DFT results

When B3As2Sb in P-4m2 is calculated with PBE0+SOC, the calculated energy gap is 1.84 eV.
When Pt8NiPd in P4/m, no. 83 (under biaxial strain of -0.8% in the (001) plane) is calculated with CHGNet 0.3.0 (machine-learned potential), the strain energy is 0.671 meV atom⁻¹ and the average in-plane stress (tensile positive) is -0.802 GPa.